r²SCAN+rVV10 predicts that Hg2TcO2F4 (C2/m, #12) has an electron band mass of 1.40 m_0.

r²SCAN predicts that YBi2PuO8 (C2/m, #12) has an electron band mass of 36.00 m_0.

r²SCAN+rVV10 gives C24H22Br6N4O2Pt (P-1, #2) an electron band mass of 3.10 m_0.

r²SCAN+rVV10 gives K7NbAs4 (Pmn21) an electron band mass of 3.80 m_0.

r²SCAN gives KNaSiF6 (Pnma, #62) an electron band mass of 0.59 m_0.

r²SCAN+U predicts that Ac2FeSnO6 (P21/c, #14) has an electron band mass of 0.39 m_0.

r²SCAN predicts that Cs2RuO2F4 (C2/m, #12) has an electron band mass of 7.80 m_0.

r²SCAN+rVV10 predicts that GaAtCl (C2/m, #12) has an electron band mass of 0.36 m_0.

r²SCAN+rVV10 gives Sr2Ca3As4 (P21/c) an electron band mass of 0.84 m_0.

r²SCAN+rVV10 predicts that Cs3Ce2NpTe6 (C2/m) has an electron band mass of 27.00 m_0.

r²SCAN+rVV10 predicts that K5SnAs3 (P21/c, #14) has an electron band mass of 0.21 m_0.

r²SCAN gives K2Cr2O7 (P-1, #2) an electron band mass of 41.00 m_0.

r²SCAN gives SrYAgF6 (P-31c, #163) an electron band mass of 0.65 m_0.

r²SCAN+rVV10 predicts that Ca6AsP2I3 (C2/m, #12) has an electron band mass of 0.46 m_0.

r²SCAN+rVV10 predicts that Na2NpSbTe4 (P2/m, #10) has an electron band mass of 0.26 m_0.

r²SCAN predicts that MgTiN2 (R-3m) has an electron band mass of 0.49 m_0.

r²SCAN+rVV10 gives C8H6N2O2 (P-1, #2) an electron band mass of 4.40 m_0.

r²SCAN+rVV10 predicts that C17H17N3 (P-1, #2) has an electron band mass of 2.30 m_0.

r²SCAN predicts that LiCa2NSe (P4/mmm, #123) has an electron band mass of 0.42 m_0.

r²SCAN predicts that KPuO2(CO3) (P63/mmc, #194) has an electron band mass of 9.90 m_0.

r²SCAN predicts that Bi(SeO3)Cl (Pnma, #62) has an electron band mass of 1.10 m_0.

r²SCAN+rVV10 gives Li3Y2PuTe6 (C2/m) an electron band mass of 12.00 m_0.

r²SCAN+rVV10 gives Cu(C2SO4F3)2·4H2O (P-1, #2) an electron band mass of 23.00 m_0.

r²SCAN predicts that Cs2ReClF6 (C2/m, #12) has an electron band mass of 7.10 m_0.